Calculated properties

Calculations on TaNbGe2Si2 (Amm2) with PET-MAD-S 1.6 (machine-learned potential) yield an average volume per atom of 15 Å3/atom.
With LDA, we obtain for Zr3N2 (R-3m) (cell parameters taken from Ti3N2) a DOS within ~0.2 eV of E_F of 0.344 states/eV per atom.
With HSE06, we obtain for MgTiCuZn (F-43m) (+3% biaxial (110) strain at constant perpendicular cell length) a frequency of the lowest Γ-point optical mode (negative values denote imaginary frequencies) of 102.0 cm⁻¹.
Calculations on SnGe7C2 (I-4m2) (-1% biaxial strain parallel to (100)) with PBEsol yield a frequency of the lowest Γ-point optical mode (negative values denote imaginary frequencies) of 29.05 cm⁻¹.
Calculations on BaCaAg2AsP (C2/m) with optB86b-vdW (remark: doubtful: it includes the strain energy of another functional's geometry) yield a mixing energy relative to BaCaAg2As2 and BaCaAg2P2 in the P-3m1 structure of 1.925 meV/atom.
Calculations on TiSeTe (P-3m1) with rVV10 yield a DOS within ~0.2 eV of E_F of 0.502 states/eV per atom.
With r2SCAN, we obtain for GaAl2B2Sb5 (R3m) (remark: without LO-TO splitting) a highest phonon wavenumber at q = 0 (without LO–TO splitting) of 570 cm⁻¹.
Calculations on HgSnBi2 (I-42d) with HSE06 yield a DOS within ~0.2 eV of E_F of 0.087 states/eV per atom.